Within HSE06, an O monovacancy close to the am-Al2O3/beta-Ga2O3(-201) heterointerface (0.8 Å into the β-Ga2O3 from interface 2, at a site bonded to 3 Ga) (remark: one site in one model; a metastable level; includes a wider rearrangement of the stack; this method missed its lab check; includes rebonding) is found to have a vertical level above valence band of β-Ga2O3 (charge +1 to +2) of 1.12 eV, a relaxation energy after the vertical transition (charge +1 to +2) of 2.56 eV and a mass-weighted displacement ΔQ between the charge states (+2/+1) of 12.8 amu^½ Å.